Zr4InN2S [No. 187]; r2SCAN+D3(BJ)-ATM; heat of formation: -1.6 eV atom⁻¹
Pb5ZnSe6 [No. 12]; PBEsol; cell volume per atom: 27 Å^3/atom
SrMoF6 [No. 149], +0.8% (11-20) biaxial strain; HSE06; highest spin moment of any atom: 1.287 μ_B; elastic strain energy: 0.280 meV per atom; average in-plane stress (tensile positive): 0.335 GPa
In3Al2P2Sb3 [No. 160]; MACE-MPA-0+D3(BJ) (machine-learned potential); lowest zone-center optical phonon frequency (negative if imaginary): 20.68 cm-1
VO2(R), -0.75% (110) biaxial strain; HSE06 (remark: doubtful: the result may have an error that comes from the set-up or the analysis); lowest zone-center optical phonon frequency (negative if imaginary): -377.7 cm-1
ZrAu2 [No. 139]; PBEsol; cell volume per atom: 18 Å^3/atom
NbRuAs [No. 216], in the NbRuSb lattice; r2SCAN; calculated E_gap: 0.7 eV
HfZrIn [No. 107]; PBEsol; incompressibility: 102 GPa
CaIn2O4 [No. 227], -2.4% (001) biaxial strain; r2SCAN; lowest zone-center optical phonon frequency (negative if imaginary): 89.14 cm-1
AlBP2 [P-4m2], at 8 GPa; PBEsol on HSE06 bands with spin–orbit coupling; μ_h (300 K, directional average): 522.0 cm2/V·s; μ_h in the basal plane at 300 K: 525.4 cm2/V·s
WRuAl [No. 107]; MS2; cell volume per atom: 14 Å^3/atom
wurtzite Si0.5Ge0.5 [No. 186]; GFN1-xTB (tight binding); lowest zone-center optical phonon frequency (negative if imaginary): 62.13 cm-1
Ti2Fe3S4 [No. 8]; PBEsol; density of states within about 0.4 eV of the Fermi energy: 0.718 states/eV per atom; spin polarization near the Fermi level: -27.14 %; Voigt–Reuss–Hill shear modulus: 58.99 GPa; Young's modulus (Voigt–Reuss–Hill average): 148.5 GPa; max. Γ phonon freq. (computed cell): 419.4 cm-1; highest spin moment of any atom: 2.077 μ_B
ZnCdSn2Sb4 [No. 82]; PBEsol; heat of formation: 0.0 eV atom⁻¹
LiMgP [R-3m]; PET-OMAD-S+D3(BJ) (machine-learned potential); lowest zone-center optical phonon frequency (negative if imaginary): 144.6 cm-1; mean κ_lat (T = 300 K): 7.816 W/m·K; κ_L perpendicular to c at 300 K: 8.669 W/m·K; κ_L along the c axis at 300 K: 6.110 W/m·K; directionally averaged lattice thermal conductivity at 300 K without isotope scattering: 7.979 W/m·K
rock-salt MgSe, uniaxial strain ∥ [111]: -2.25%; PET-MAD-S 1.6 (machine-learned potential); cell volume per atom: 20 Å^3/atom
ReNbB2 [No. 38]; PET-OMat-S (machine-learned potential); Voigt–Reuss–Hill shear modulus: 146.1 GPa; Young's modulus (Voigt–Reuss–Hill average): 372.9 GPa; VRH Poisson's ratio: 0.276; aggregate compressional wave velocity V_P: 6.392 km/s; transverse wave speed c_T in a polycrystalline solid: 3.554 km/s; Debye temperature from elastic constants: 533.2 K
Y4Au3Li [No. 123], +2.4% (001) biaxial strain; r2SCAN; density of states within about 0.2 eV of the Fermi energy: 0.616 states/eV per atom; elastic strain energy: 10.46 meV per atom; average in-plane stress (tensile positive): 2.889 GPa
Rb2ScAgCl6 [No. 225]; HSE06; calculated minimum direct energy gap: 5.004 eV
MoCu3Zn2 [P4/mmm]; r2SCAN; bulk resistivity × MFP, c direction: 12.38 10⁻¹⁶ Ω m²
cubic CdO2 [No. 205], -3.6% (110) biaxial strain; HSE06; calculated minimum direct energy gap: 3.133 eV; elastic strain energy: 17.76 meV per atom; average in-plane stress (tensile positive): -6.310 GPa
Pd2Ga3 [P-3m1]; optB88-vdW; cell volume per atom: 17 Å^3/atom
ZnCd4S2Se3 [No. 160], +1% (0001) biaxial strain; DD-r2SCANH; calculated E_gap: 2.0 eV
Mg4LaZn [No. 123]; HSE06; incompressibility: 38 GPa
In2SiO [No. 166]; r2SCAN; cell volume per atom: 19 Å^3/atom
MgAg2SiSe4 [No. 121]; PBEsol; cell volume per atom: 25 Å^3/atom
Sc2NO [No. 166]; r2SCAN; cell volume per atom: 11 Å^3/atom
Ni2CuAl3 [No. 65]; MACE-MPA-0 (machine-learned potential); cell volume per atom: 12 Å^3/atom
CsSrF3 [No. 161], in the CsBaF3 lattice; r2SCAN (remark: without LO-TO splitting); maximum zone-center phonon frequency (no LO-TO splitting): 349 cm-1
SiTiN2O [No. 107]; r2SCAN; directionally averaged hole effective mass (harmonic mean): 0.717 m_e
RbIrS2 [No. 164]; r2SCAN+SOC; cell volume per atom: 21 Å^3/atom
In2Al5P3As4 [No. 160], uniaxial strain ∥ [0001]: -4.5%; r2SCAN; static relative permittivity: 11